Calculated properties

amorphous InGaZnO<sub>4</sub> generated with a cooling rate of 270 K/ps, O atom (of a hydroxyl; neighbours Ga at 1.89 Å (which has 5 O), In at 2.27 Å (6 O), Ga at 2.31 Å (5 O); H at 1.002 Å; 1.0 Å from the defect) at interstitial H (charge +1; as a hydroxyl; nearest metals Ga at 2.5 Å, Ga at 2.6 Å, Ga at 2.7 Å, In at 2.8 Å and Zn at 2.8 Å)
functional: r2SCAN ΔSCF
remark: a learned potential made the glass; without the cell's charged background, about 0.2 eV higher per unit of positive charge
O 1s core-level shift (CLS) from the mean O binding energy in the pristine film: 1.25 eV